RPBE//rev-vdW-DF2 gives the reaction AlH(Me-amd)* → AlH* + Me-amd* on Al-terminated θ-CuAl2(001) (Me-amd: N,N'-dimethylacetamidinate) (remark: this method puts whole depositions too far uphill) a ΔEr (each adsorbed species calculated separately) of -0.41 eV.

rev-vdW-DF2 gives the breakup of surface-bound CCHCHCCHC into adsorbed CHCCHCHC and a C adatom on the (111) face of rhodium already carrying 6.0 oxygen atoms per square nanometer (slab cell with a surface area of 1.01 nm²) (remark: not checked against measurements) a ΔEr (each adsorbed species calculated separately) of 0.42 eV.

rev-vdW-DF2//r²SCAN+rVV10 gives the reaction [C4H9S]* + Mo(MeCp)(CO)2(NO) → [C4H9S]Mo(MeCp)(CO)(NO)* + CO (Mo(MeCp)(CO)2(NO) = dicarbonyl(methylcyclopentadienyl)(nitrosyl)molybdenum) at a full inhibitor layer of butanethiol (bound by BuSH → C4H9S* + ½ H2; 5.9 per nm²), less one molecule per cell, on clean Mo(110) (in-plane cell area 1.54 nm²) (remark: not checked against measurements; other bonds change too) a final-state energy with products adsorbed, relative to reactants at infinite separation of -1.89 eV and a net reaction energy with reactants and products at infinite separation of 1.00 eV.

r²SCAN+rVV10//rev-vdW-DF2 predicts that the reaction cyclo[C(CC)CCHCCHCH]* + O* → cyclo[C(CC)CCCCHCH]* + OH* on Ru(10-11) (remark: not checked against measurements) has a ΔEr (each adsorbed species calculated separately) of 0.83 eV.

r²SCAN+rVV10 gives the reaction [CHO2]* + Hf(NMe2)4 → NMe2* + [CHO2]Hf(NMe2)3* (Hf(NMe2)4 = tetrakis(dimethylamido)hafnium) at a full inhibitor layer of HCOOH (bound by HCOOH → CHO2* + ½ H2; 7.4 per nm²), less one molecule per cell, on bare W(110) (1.48 nm² cell) (remark: not checked against measurements) a final-state energy with products adsorbed, relative to reactants at infinite separation of -0.45 eV.

RPBE//rev-vdW-DF2 gives the reaction CH2N* → HCN* + H* on Cu(111) (remark: not checked against measurements) a ΔEr (each adsorbed species calculated separately) of 0.43 eV.

ωB97M-V//r²SCAN+rVV10 predicts that the reaction N-H* + HfCp(NMe2)3 → N-Hf(NMe2)3* + CpH (HfCp(NMe2)3 = (cyclopentadienyl)tris(dimethylamido)hafnium) on AlN(0001) with every outermost Al atom capped, 75% by NH2 and 25% by NH3 (in-plane cell area 1.00 nm²) (remark: not checked against measurements; other bonds change too; the gaseous product is hardly bound there; the polar slab has an unscreened field) has a final-state energy with products adsorbed, relative to reactants at infinite separation of 0.50 eV.

r²SCAN+rVV10 gives the reaction O-H* + SiMe2(NMe2)2 → O-SiMe2(NMe2)* + HNMe2 (SiMe2(NMe2)2 = bis(dimethylamino)dimethylsilane) on O-terminated TiN(111) with 1 ML O on the sites of the next N layer and H on 1/3 of the O atoms (in-plane cell area 0.93 nm²) (remark: not checked against measurements) a net reaction energy with reactants and products at infinite separation of -1.04 eV.